Compound	Symmetry	System	Method	Remark	Cleavage energy [J/m2]
PtNiSe2	R3m	isolated sheet, 1 layer	PBE+D3(BJ)	-	0.9
Si2CO2	I-4m2	isolated sheet, 3 layers	PBE+D3(BJ)	-	0.4
HfSSe	P2_1/m	isolated sheet, 2 layers	r²SCAN+rVV10	doubtful: it includes the strain energy of another functional's geometry	0.3
SnBiSbTe4	R3m	isolated sheet, 2 layers	DFT (LDA)	-	0.3
VSeTe	P-3m1	sheet, 1 layer	PBE+D3(BJ)	-	0.6
In2PBr	Pmn2_1	isolated sheet, 1 layer	PBE+D3(BJ)	-	0.2
β-InSe	P63/mmc	sheet, 1 layer	PBE+D3(BJ)	-	0.3
Bi2Sb2S3Te3	C2/m	isolated sheet, 1 layer	MACE-MPA-0+D3(BJ) (machine-learned potential)	-	0.4
delta-gallium selenide	P6_3mc	isolated sheet, 3 layers	DFT (LDA)	-	0.1
BiSbN2F2	C2/c	sheet, 1 layer	PBE+D3(BJ)	-	0.5
alpha-tin monoxide	-	isolated sheet, 4 layers	DFT (LDA)	-	0.6
Sb2S3 (antimony trisulfide)	R-3m	isolated sheet, 3 layers	PET-OMAD-S+D3(BJ) (machine-learned potential)	-	0.6
ordered In0.5Ga0.5S	R3m	isolated sheet, 1 layer	DFT (LDA)	-	0.2
MoSSe	Cm	isolated sheet, 5 layers	r²SCAN+rVV10	-	0.4
WSSe	R3m	isolated sheet, 1 layer	PBE+D3(BJ)	-	0.6
ordered SnSe0.5S1.5	P-3m1	isolated sheet, 3 layers	PBE+D3(BJ)	-	0.4